- Fe7Co (P-6m2, #187), Mn-for-Fe substitution (MnFe) (site 2 of 4), 3.57% Mn: DFT-r2SCAN (remark: doubtful: the cells may be in different spin or electronic states, so their differences needn't come from the stated change) electronic DOS in a window of about ±0.4 eV centered on the Fermi energy 1.028 states/eV per atom
- In2Al3P3Sb2 (R3m), (11-20) surface, 4.2 Å film: DFT-r2SCAN mean nearest-neighbor separation 2.453 Å, geometric slab thickness excluding atomic radii 3.366 Å, shortest interatomic distance d_min 2.284 Å
- PbSn2Te3 (Immm, #71), (100) facet, 11.2 Å film: DFT (LDA) (remark: doubtful: it includes the strain energy of another functional's geometry) specific surface energy 0.44 J m⁻²
- CaLaCo4Ge4 (P4/mmm, #123), Zr-for-La substitution (ZrLa), 1 in 4: DFT-HSE06 electronic DOS in a window of about ±0.4 eV centered on the Fermi energy 0.302 states/eV per atom
- USb (Pm-3m, #221), (110) facet, 7.8 Å film: rVV10 specific surface energy 0.96 J m⁻²
- Au2Rh2Ge2Se5S3 (Cm, #8): DFT-HSE06 mass density 7.272 g/cm³, mean nearest-neighbor separation 2.410 Å, a-axis length 12.62 Å, lattice parameter b 7.371 Å, lattice parameter c 7.428 Å, lattice parameter β (conventional cell) 125.2 deg
- NbPt, film, in (100) orientation,, about 9 Å thick, with V for the outermost Nb: DFT-r2SCAN calculated energy band gap 0.00 eV
- TaNb6Mo2 (C2/m, #12), (100) facet, 4.9 Å film: r²SCAN+SOC electronic DOS in a window of about ±0.2 eV centered on the Fermi energy 0.794 states/eV per atom